1. Na3CrF6 (space group R3), double counting: following, kelvin: 600: PBEsol+DMFT at 600 K mean lasting moment of the Cr atoms by DMFT 2.9 μB